DFT results

| Compound | Space group | Functional | Average bond length from Y to its 6 closest atoms [Å] | Average bond length from In to its 6 closest atoms [Å] |
|---|---|---|---|---|
| YInSc2Al2N6 | C2 | DFT (PBE) | 2.331 | 2.315 |